Calculated properties

indium zinc oxide (amorphous, 1 In per 2 Zn), O atom (bonded to 1 In and 3 Zn; 3.95 Å from the defect) at interstitial H (charge +1; as a hydroxyl; nearest metals Zn at 2.5 Å, In at 2.6 Å, Zn at 2.6 Å, Zn at 2.6 Å and In at 3.0 Å)
functional: LAK on r²SCAN geometries
remark: such values missed their lab check; a learned potential made the glass; includes a lasting rearrangement of the glass
¹⁷O NMR quadrupolar coupling parameter C_Q: 2.52 MHz

CH2C(CH2)NC(CH2)N* dissociation to CH2C(CH2)N* and CH2CN* on the mixed Ni/Si termination of NiSi(010) (b < a < c setting)
functional: harmonic transition-state theory on rev-vdW-DF2
remark: this method missed its lab check on barriers; the surface itself rearranges; the barrier may be too low, as DFT didn't follow the whole path
log10(k_f/s⁻¹) at 200 °C: 7.1
log10(k_f/s⁻¹) at 300 °C: 8.3
log10(k_f/s⁻¹) at 400 °C: 9.2

tetragonal Al3Nb [I4/mmm], B diffusing interstitially
functional: r²SCAN+rVV10 on rescaled r²SCAN geometries
remark: not checked against measurements
activation energy for migration in the (001) plane neglecting zero-point energy: 2.33 eV
diffusion barrier in the (001) plane with r2SCAN zero-point correction: 2.27 eV

gaseous P(SH)3, name: tris(sulfanyl)phosphine
functional: binary-encounter-Bethe (BEB) theory on G0W0 levels//ωB97X-D3(BJ)
remark: not checked against measurements
electron impact energy at maximum σ_ion: 60 eV

bare Co(0001) surface, reaction WF6 → WF5* + F* (dissociative adsorption), 0.84 nm² cell
functional: r²SCAN+rVV10
remark: the saddle covers only a later part of the step
zero-point vibrational correction to E_a, from the start of the path: -0.02 eV
zero-point vibrational contribution to the energy of the activated complex, relative to the separated reactants: -0.02 eV

h-BN, V_B–Be_B complex, at the measured lattice, charge -1, spin 1/2, about C1 symmetry, nucleus: B with 3 N at 1.39 to 1.44 Å, 1.41 Å from the atom with the most spin
functional: HSE06
remark: in a test radical the isotropic part was over 25% off the all-electron value
isotropic hyperfine parameter a for ¹¹B: -12.2 MHz
dipolar hyperfine coupling T of ¹¹B (A∥ = a_iso + 2T): 5.83 MHz

rocksalt ZrN [Fm-3m], V_Zr–In_Zr complex, in the lowest form on its migration path
functional: RPBE
remark: a rival form or path lies close; not checked against measurements
trace of the relaxation volume tensor: -0.9 Å³

ZrHfO4 [Pc], C_O–Al_Zr complex, polar orthorhombic phase, Hf and Zr in alternate (001) planes, charge 0, spin 1/2, on the O site with 1 Hf and 2 Zr at a mean 2.11 Å, about C1 symmetry, nucleus: Zr with 7 O at 2.11 to 2.29 Å, 3.09 Å from the atom with the most spin
functional: PBEsol on HSE06 geometries
remark: the isotropic part lacks core polarization
axial hyperfine parameter b of ⁹¹Zr (defined by A∥ = a + 2b): -1.47 MHz

α-Al2O3, Zn_Al–Ge_Al complex, in its lowest form at each charge
functional: DD-r²SCAN
remark: the pair may not be bound; not checked against measurements
P_min (q = -2, E_F at VBM), lowest principal value of the elastic dipole tensor P_ij (P > 0 for expansion): 11.8 eV
intermediate principal double-force moment of the defect (elastic dipole, positive = expansive), charge -2, Fermi level at the top of the valence band: 39.3 eV
elastic dipole tensor, max. principal value (q = -2, E_F at VBM, > 0 for expansion): 44.6 eV

monolayer MoS2 with O substituting for S at 8.6 per nm², recoil ejection of MoO from the surface, kick along the outward normal to the group MoO as a whole with ligands that it shared with its neighbours, which has 3 Mo-S, 2 Mo-O and 2 O-Mo bonds to the surface and whose Mo lies 1.63 Å below the highest atom, 1.40 nm² cell at 0 K
functional: HSE06 on r²SCAN geometries
remark: not checked against measurements
neutral MoO removal energy at frozen geometry: 14.37 eV

cubic AlRh [Pm-3m], one Br atom captured by the Rh monovacancy, Br next to 8 Al and 6 Rh
functional: r2SCAN
Br LVM energy (lowest of 3 modes, fixed host): 14 meV
second-lowest of the three local vibrational mode energies of Br (host atoms fixed): 14 meV
ħω_max of the three Br modes (fixed host): 14 meV

SiH3SiH2SiH2/WSi2(112) adsorption system (tetragonal phase, Si-terminated, 9.6 Si/nm² preadsorbed), 1.24 nm² cell
functional: r²SCAN+rVV10//rev-vdW-DF2
remark: the same calculation in rev-vdW-DF2 missed its lab check on clean surfaces; the surface itself rearranges
formation energy w.r.t. SiH4(g) + H2(g): -1.24 eV
coverage-induced change in adsorption energy from the clean surface (positive if weaker): -0.13 eV

a-In–Ga–Zn–O with cation ratio In:Ga:Zn = 1:3:2, Ga atom (bonded to 4 O; 2.60 Å from the defect) at an O vacancy (charge +2; the missing O was bonded to 2 Ga and 1 Zn; nearest metals Ga at 1.9 Å, Zn at 2.6 Å, Ga at 2.6 Å, Ga at 3.3 Å and Zn at 3.4 Å)
functional: HSE06 on r²SCAN geometries
remark: such values missed their lab check; a learned potential made the glass
C_Q (e²qQ/h) of ⁷¹Ga: 38.8 MHz

Mo(110)/w-Al0.67Sc0.33N(0001)/Mo(110) capacitor in short circuit, 8 cation planes thick, ordered alloy with zigzag chains of the rarer cation, at -2% biaxial strain, bcc Mo strained to fit the film, abrupt single-domain model
functional: r²SCAN+rVV10
remark: not checked against measurements; the electrode is strained by up to 6.3%
out-of-plane polarisation at the film centre normalised to the bulk value: 102 %

Mg at the Σ9 (221)[1-10] symmetric tilt boundary in face-centred cubic Rh, substituting for Rh, 1.15 solute atoms per nm²
functional: PBEsol + Landauer transport
remark: the same calculation in r2SCAN missed its lab check on pure metals' clean boundaries; may not be converged
change in specific resistance relative to the clean grain boundary: 0.060 fΩ m²
specific resistance: 0.467 fΩ m²
average probability of electron reflection: 51.2 %
conductance per area from the Landauer formula: 1.096 ×10¹⁵ S/m²

amorphous indium gallium tin oxide (In:Ga:Sn = 4:1:1 in atomic ratio) with interstitial hydrogen, charge -1, as a hydroxyl whose O is bonded to Ga at 1.93 Å, In at 2.24 Å, In at 2.27 Å, with the next O 1.89 Å from H
functional: r2SCAN
remark: a learned potential made the glass; this method's wavenumbers just missed their lab check
harmonic O–H bond-stretching wavenumber: 3321 cm^-1
bond length d(O-H): 0.987 Å
Bader charge of the hydrogen atom: 0.64 e

the reaction TaBr5* + Al* → TaBr4* + AlBr* on Al-terminated Al3Ta(110) precovered with 17.2 Al per nm², 1.4 nm² cell
functional: RPBE//rev-vdW-DF2
remark: the saddle has no imaginary mode on a rigid slab; the clean surface was searched harder than the layer
TS energy shift, covered minus clean surface, gas-referenced: 0.80 eV

interstitial O near the interface of amorphous Al2O3 on amorphous SiO2, 2.0 Å into the amorphous Al2O3 from interface 1, bonded to 1 Al + 1 O at charge +1, bonded to 3 Al at charge -2
functional: HISS
remark: one site in one model; shallow levels aren't counted; includes a wider rearrangement of the stack; its depth differs with its charge
q(E_F = E_VBM), a-Al2O3: 1 e
stable charge state at the CBM of amorphous Al2O3: -2 e

3C-SiC, V_Si–C_Si complex, 3C polytype, charge -1, spin 3/2, about Cs symmetry, nucleus: Si with 4 C at 1.87 to 1.91 Å, 1.89 Å from the atom with the most spin, mean of 2 alike
functional: r²SCAN on HSE06 geometries
remark: the isotropic part lacks core polarization
Fermi-contact hyperfine coupling a for silicon-29: 11.4 MHz
silicon-29 dipolar hyperfine coupling constant (A∥ − A_iso)/2: 0.26 MHz

the gas-phase protolysis InH2F + H2 → InH3 + HF
functional: ωB97M-V//ωB97X-D3(BJ)
ΔH of reaction at 298 K: 64.7 kJ/mol
ΔG_r at 1 bar and 100 °C: 62.1 kJ/mol
ΔG_r at 1 bar and 200 °C: 61.7 kJ/mol
ΔG_r at 1 bar and 300 °C: 61.4 kJ/mol
ΔG_r at 1 bar and 400 °C: 61.2 kJ/mol

indium gallium oxide (amorphous, 2 In per 1 Ga), H atom (of a hydroxyl; nearest O at 0.983 and 1.90 Å; its O has Ga at 1.94 Å (which has 5 O), In at 2.26 Å (4 O), In at 2.50 Å (6 O)) at interstitial H (charge -1; as a hydroxyl; nearest metals Ga at 2.5 Å, In at 2.7 Å, In at 2.8 Å, In at 3.0 Å and In at 3.1 Å)
functional: LAK on r²SCAN geometries
remark: such values missed their lab check, which had only other elements; a learned potential made the glass; it may ionize in a larger cell; metals trap two of the electrons, and in HSE06 such forms are almost never as stable as charge +1; includes a lasting rearrangement of the glass
NQCC C_Q for ²H: 0.237 MHz
quadrupolar asymmetry: 0.02

the reaction Ta(CH3)2(NH3)Cl2* → Ta(CH3)2(NH2)Cl2* + H* on N-terminated ε-TaN(10-11)
functional: RPBE//rev-vdW-DF2
remark: this method puts whole depositions too far uphill; a bond is so stretched that an adsorbate may be little more than its pieces
reaction energy with each species adsorbed separately: -0.82 eV

hexagonal Pd2Si [P-62m], cleavage along the (10-10) plane, Fe2P-type structure, cut between atomic planes 1.49 Å apart, with Pd and Si outermost on one side and Pd on the other
functional: PBEsol on rescaled r²SCAN geometries
remark: not checked against measurements; may depend on the slab's thickness; the slab may have begun to change phase, so it may depend on the thickness
Griffith work of fracture after relaxation in a 1×1 in-plane cell (both fracture surfaces together): 3.50 J/m2

insertion InCl3(g) + SiHCl(g) → In(SiHCl2)Cl2(g)
functional: ωB97X-D3(BJ)
Hirshfeld charge on In in the product: 0.51 e
Hirshfeld charge on Si in the product: 0.23 e